Calculated properties

r²SCAN gives V_OH defect (one H inside an O vacancy) in a-In-Ga-Zn-O with In:Ga:Zn = 1:2:1 (total charge 0, r(H–Ga)₁ = 1.64 Å, r(H–Ga)₂ = 1.83 Å, r(H···O) = 2.60 Å to the nearest O) (remark: a learned potential made the glass) a Bader charge of H of -0.46 e. r²SCAN gives hydrogen–vacancy complex (one H in V_O) in amorphous InGaZnO₄ quenched at a rate of 270 K ps⁻¹ (one H–In bond (1.79 Å) and one H–Zn bond (1.96 Å), first O neighbour of H at 2.50 Å, defect in the 0 charge state) (remark: a learned potential made the glass) a Bader charge of H of -0.44 e. r²SCAN gives H interstitial at the (111) coherent twin boundary in cadmium telluride (CdTe) in #216 (rotational twin, charge state +1) a Bader charge on H at the most stable fault site of -0.24 e, a distance between hydrogen and its closest atom at the energetically most favorable site in the fault of 1.675 Å, a Q_Bader(H), far from the fault of -0.24 e and a H nearest-neighbour distance far from the fault plane of 1.674 Å. r²SCAN predicts that (110) cleavage with H occupying interstitial sites on the fracture plane in Cu in #225 (Γ_H = 2.77 nm⁻² (1 per 4 primitive 2D cells), cell charge q = 0, cleavage between atomic planes spaced by 1.26 Å, pre-cleavage state with H in the host) has a Bader charge on H of -0.27 e, a minimum H-Cu distance of 1.829 Å and an expansion perpendicular to the sheet of 0.05 Å. r²SCAN gives an O vacancy holding one H in amorphous In-Zn oxide (In:Zn = 1:2) (charge 0, with H bonded to Zn at 1.63 Å, Zn at 1.75 Å, and 2.62 Å from the nearest O) (remark: a learned potential made the glass) a Bader charge of H of -0.46 e. r²SCAN predicts that amorphous indium gallium zinc oxide (In:Ga:Zn = 1:3:6 in atomic ratio) with interstitial hydrogen (0 charge state, H–Zn bond length 1.81 Å, shortest H···O distance 2.33 Å) (remark: a learned potential made the glass) has a Bader charge of H of -0.10 e. r²SCAN gives a V_O filled by one H in amorphous Ga-Zn-O, Ga:Zn = 1:5 (total charge 0, r(H–Zn)₁ = 1.67 Å, r(H–Zn)₂ = 1.74 Å, r(H···O) = 2.90 Å to the nearest O) (remark: a learned potential made the glass) a Bader charge of H of -0.42 e. r²SCAN gives an O vacancy holding one H in amorphous In-Ga-Zn oxide (In:Ga:Zn = 5:1:6) (charge 0, with H bonded to In at 1.92 Å, In at 2.16 Å, and 2.53 Å from the nearest O) (remark: a learned potential made the glass) a Bader charge of H of -0.45 e. r²SCAN gives interstitial H at the inversion domain boundary of the type IDB* on (10-10) in ZnO in P63mc (charge +1) a Bader charge on H at the most stable fault site of 0.55 e, a distance between hydrogen and its closest atom at the energetically most favorable site in the fault of 0.969 Å, a Q_Bader(H), far from the fault of 0.53 e and a H nearest-neighbour distance far from the fault plane of 0.965 Å. r²SCAN predicts that interstitial H in CuAl2 in I4/mcm (θ phase structure, 96-site supercell) has a Bader charge on H of -0.90 e, a minimum H-Al distance of 1.63 Å, a H coordination number (CN) of 2, an Ω_rel of 6.0 Å^3, a minimum principal value of the elastic dipole tensor Pij of 1.2 eV and a second principal value P2 of the elastic dipole tensor of 2.6 eV. r²SCAN gives a V_O filled by one H in amorphous Ga-Zn-O, Ga:Zn = 1:2 (one H–Ga bond (1.68 Å) and one H–Zn bond (1.93 Å), first O neighbour of H at 2.60 Å, defect in the 0 charge state) (remark: a learned potential made the glass) a Bader charge of H of -0.47 e. r²SCAN gives an excess hydrogen atom in a-Ta₃₆Si₁₄N₅₀ (in one cell, at the highest saddle of the easiest endless path, with nearby atoms Si 1.55, Ta 1.79, N 2.06 Å away) (remark: a learned potential made the glass) a Bader charge on H of -0.72 e, a H partial volume (approx.) of 2.1 Å^3 and a largest single-atom displacement in the host matrix (species: Si) of 0.26 Å. r²SCAN gives a V_O filled by one H in amorphous In-Ga-O, In:Ga = 1:2 (one H–Ga bond (1.58 Å) and one H–In bond (2.20 Å), first O neighbour of H at 2.69 Å, defect in the 0 charge state) (remark: a learned potential made the glass) a Bader charge of H of -0.44 e. r²SCAN gives an interstitial hydrogen atom in titanium aluminum nitride (TiAlN₂) in #141 (most stable site, H next to 2 Ti and 4 N and 2 Al) a Bader charge on H of -0.34 e and a volume of the H atom's Bader basin of 2.9 Å^3. r²SCAN gives an excess hydrogen atom in a-TaN (single cell, lowest-energy site, Ta neighbors at 1.90, 1.94 and 1.98 Å) (remark: a learned potential made the glass) a Bader charge on H of -0.59 e, a H partial volume (approx.) of 2.0 Å^3 and a largest single-atom displacement in the host matrix (species: Ta) of 0.21 Å. r²SCAN predicts that an extra H atom in amorphous W2N (in one cell, at the highest saddle of the easiest endless path, with nearby atoms W 1.77, W 1.83, W 1.86 Å away) (remark: a learned potential made the glass) has a Bader charge on H of -0.50 e, a H partial volume (approx.) of 2.1 Å^3 and a largest single-atom displacement in the host matrix (species: W) of 0.54 Å. r²SCAN predicts that an excess hydrogen atom in a-Ni₅₀Zr₅₀ (single supercell, lowest-energy position, d(Zr) = 2.05, 2.09, 2.16, 2.16 Å) (remark: a learned potential made the glass) has a Bader charge on H of -0.77 e, a H partial volume (approx.) of 0.4 Å^3 and a largest single-atom displacement in the host matrix (species: Zr) of 0.09 Å. r²SCAN gives V_OH defect (one H inside an O vacancy) in a-In-Ga-Zn-O with In:Ga:Zn = 1:3:2 (0 charge state, H–Ga bond length 1.55 Å, shortest H···O distance 2.58 Å) (remark: a learned potential made the glass) a Bader charge of H of -0.38 e. r²SCAN gives (111) cleavage with H occupying interstitial sites on the fracture plane in Ge in #227 (14.31 H atoms/nm² (2 per primitive in-plane cell), charge-neutral supercell, cleavage plane between atomic layers 2.46 Å apart, H in the crystal prior to cleavage) (remark: the guests by themselves already part the crystal) a Bader charge on H of -0.30 e, a minimum H-Ge distance of 1.547 Å and an expansion perpendicular to the sheet of 2.68 Å. r²SCAN predicts that interstitial hydrogen (Hᵢ) diffusion in Ru in #194 (highest saddle point on the [001] migration path, H adjacent to 3 Ru) has a Bader charge on H of -0.20 e and a volume of the H atom's Bader basin of 2.5 Å^3. r²SCAN predicts that (100) cleavage with H occupying interstitial sites on the fracture plane in Mo in #229 (20.14 H nm⁻² = 2 H per 2D primitive cell, cell charge q = 0, layer spacing d = 1.58 Å at the cut, H-bearing surface relaxed after cleavage) (remark: r2SCAN probably overstates the clean faces' magnetism) has a Bader charge on H of -0.46 e, a minimum H-Mo distance of 1.889 Å and a vertical position of H with respect to the outermost host atom (positive outward) of 1.04 Å. r²SCAN predicts that interstitial H in amorphous In-Zn-O with an In/Zn atomic ratio of 1/1 (one H–Zn bond (1.66 Å) and one H–In bond (2.22 Å), first O neighbour of H at 2.16 Å, defect in the 0 charge state) (remark: a learned potential made the glass) has a Bader charge of H of -0.21 e. r²SCAN predicts that H trapped at a vacancy of Ta in TaC in Fm-3m (H next to 1 C) has a Bader charge on H of 0.10 e and a volume of the H atom's Bader basin of 3.4 Å^3. r²SCAN gives an O vacancy holding one H in amorphous Ga-Zn oxide (Ga:Zn = 5:1) (charge 0, with H bonded to Ga at 1.57 Å, and 2.45 Å from the nearest O) (remark: a learned potential made the glass) a Bader charge of H of -0.40 e. r²SCAN predicts that an interstitial hydrogen atom in Pt in #225 (a further low-energy defect structure, 3 Pt adjacent to the H atom, which lies 1.71 Å from the closest ideal Pt site) (remark: run without spin, though r2SCAN would give the crystal moments) has a Bader charge on H of 0.04 e and a volume of the H atom's Bader basin of 2.1 Å^3. r²SCAN predicts that an interstitial hydrogen atom in niobium nitride (NbN) in #187 (ground-state configuration, H adjacent to 3 Nb and 6 N) has a Bader charge on H of -0.43 e and a volume of the H atom's Bader basin of 3.3 Å^3. r²SCAN gives H at a vacancy trap on the Al sublattice of NbAl₃ intermetallic in #139 (most stable Al vacancy site, H with 2 Nb and 2 Al neighbors) a Bader charge on H of -0.51 e and a volume of the H atom's Bader basin of 6.6 Å^3. r²SCAN predicts that H trapped at a vacancy of Hf in HfN in Fm-3m (H next to 1 N) has a Bader charge on H of 0.46 e and a volume of the H atom's Bader basin of 2.6 Å^3. r²SCAN gives interstitial hydrogen (Hᵢ) diffusion in TiAl₃ intermetallic in #139 (highest saddle point for diffusion in the (001) plane, H coordinated by 2 Al and 1 Ti) a Bader charge on H of -1.06 e and a volume of the H atom's Bader basin of 7.1 Å^3. r²SCAN predicts that (111) cleavage with H occupying interstitial sites on the fracture plane in Ir in #225 (Γ_H = 3.91 nm⁻² (1 per 4 primitive 2D cells), cell charge q = 0, cleavage between atomic planes spaced by 2.22 Å, pre-cleavage state with H in the host) has a Bader charge on H of -0.01 e, a minimum H-Ir distance of 1.965 Å and an expansion perpendicular to the sheet of 0.09 Å.